Computed values

Calculations on HfZrN2 in P4/mmm (-0.8% biaxial strain in the (001) plane) with GGA-PBEsol yield a lattice constant a of 3.173 Å, a lattice constant c of 4.535 Å, a density of 10.83 g/cm³, a mean distance to the nearest neighbour of 2.244 Å, a shortest distance from N to its first shell of neighbours of 2.244 Å and a longest distance from N to its first shell of neighbours of 2.267 Å.

With GGA-PBEsol, we obtain for Co3InPbS2 in R-3m, no. 166 (-3% biaxial strain in the (0001) plane) a lattice constant a of 5.136 Å, a lattice constant c of 13.72 Å, a density of 8.948 g/cm³, a mean distance to the nearest neighbour of 2.281 Å, a shortest distance from Co to its first shell of neighbours of 2.134 Å and a longest distance from Co to its first shell of neighbours of 2.134 Å.

Calculations on Ti2Mo2CN in I-4m2, no. 119 with GGA-PBE yield a lattice constant a of 4.237 Å, a lattice constant c of 8.528 Å, a density of 6.803 g/cm³, a mean distance to the nearest neighbour of 2.029 Å, a shortest distance from N to its first shell of neighbours of 2.053 Å and a longest distance from N to its first shell of neighbours of 2.122 Å.

With GGA-PBE, we obtain for hcp Rh in P63/mmc (+1% uniaxial strain along [0001]) a lattice constant a of 2.716 Å, a lattice constant c of 4.429 Å, a density of 12.08 g/cm³, a mean distance to the nearest neighbour of 2.713 Å, a shortest distance from Rh to its first shell of neighbours of 2.713 Å and a longest distance from Rh to its first shell of neighbours of 2.716 Å. Measurements on unstrained Rh (fcc, Fm-3m) find a density of 12420 kg/m³.

With GGA-PBE, we obtain for HoMn12C6 in R-3m, no. 166 a lattice constant a of 9.262 Å and a lattice constant c of 7.525 Å.

With r²SCAN, we obtain for Pb2Cd2SnTe5 in R3m, no. 160 a lattice constant a of 4.468 Å, a lattice constant c of 54.70 Å, a density of 7.351 g/cm³ and a mean distance to the nearest neighbour of 3.141 Å.

Calculations on Sn3S4Se2 in Cm, no. 8 (-0.75% biaxial strain in the (001) plane) with PBE+D3(BJ) yield a lattice constant a of 19.19 Å, a lattice constant b of 3.699 Å, a lattice constant c of 5.926 Å, a density of 5.071 g/cm³, a mean distance to the nearest neighbour of 2.607 Å and a shortest distance from Se to its first shell of neighbours of 2.681 Å.

With r²SCAN, we obtain for ordered W0.75Mo0.25Ge0.5Si1.5 in C2/m, no. 12 (-2% biaxial strain in the (100) plane) a lattice constant a of 8.580 Å, a lattice constant b of 3.175 Å, a lattice constant c of 12.28 Å, a density of 9.946 g/cm³, a mean distance to the nearest neighbour of 2.575 Å and a shortest distance from Si to its first shell of neighbours of 2.558 Å.

With r²SCAN, we obtain for ordered Si0.5Ge0.25Sn0.25 in P-4m2, no. 115 a lattice constant a of 4.080 Å, a lattice constant c of 5.804 Å, a density of 4.253 g/cm³ and a mean distance to the nearest neighbour of 2.474 Å.

With GGA-PBEsol, we obtain for PbHgS2 in R-3m a lattice constant a of 4.048 Å, a lattice constant c of 19.35 Å, a density of 8.562 g/cm³ and a mean distance to the nearest neighbour of 2.803 Å.

Calculations on NiAgCu2 in I-4m2, no. 119 (-1.2% uniaxial strain along [110]) with r²SCAN yield a lattice constant a of 3.685 Å, a lattice constant c of 7.414 Å, a density of 9.685 g/cm³, a mean distance to the nearest neighbour of 2.591 Å, a shortest distance from Cu to its first shell of neighbours of 2.591 Å and a longest distance from Cu to its first shell of neighbours of 2.621 Å.

Calculations on MnCoSn2 in Fm-3m, no. 225 (-2.4% biaxial strain in the (111) plane) with GGA-PBEsol (remark: not the ground state) yield a lattice constant a of 6.194 Å, a density of 9.819 g/cm³, a mean distance to the nearest neighbour of 2.671 Å, a shortest distance from Mn to its first shell of neighbours of 2.673 Å, a longest distance from Mn to its first shell of neighbours of 2.710 Å and a strain normal to the (111) plane of -0.712 %.

With GGA-PBE, we obtain for Sr2PbSnO6 in C2/m, no. 12 (+4.5% biaxial strain in the (001) plane) a lattice constant a of 10.65 Å, a lattice constant b of 6.159 Å, a lattice constant c of 5.904 Å, a density of 6.447 g/cm³, a mean distance to the nearest neighbour of 2.210 Å and a shortest distance from Sn to its first shell of neighbours of 2.096 Å.

Calculations on TaNb2WC4 in Pmm2, no. 25 with GGA-PBEsol yield a lattice constant a of 2.852 Å, a lattice constant b of 2.987 Å, a lattice constant c of 10.39 Å, a density of 11.23 g/cm³ and a mean distance to the nearest neighbour of 2.227 Å.

Calculations on Pt4AlTlP3I3 in P3m1 (-4.5% uniaxial strain along [0001]) with GGA-PBEsol yield a lattice constant a of 7.437 Å, a lattice constant c of 5.264 Å, a density of 9.783 g/cm³, a mean distance to the nearest neighbour of 2.513 Å, a shortest distance from Tl to its first shell of neighbours of 2.867 Å and a longest distance from Tl to its first shell of neighbours of 2.936 Å.

Calculations on Sr2LuFeO5 in Ima2, no. 46 with PBE+U yield a lattice constant a of 15.30 Å, a lattice constant b of 6.122 Å and a lattice constant c of 5.943 Å.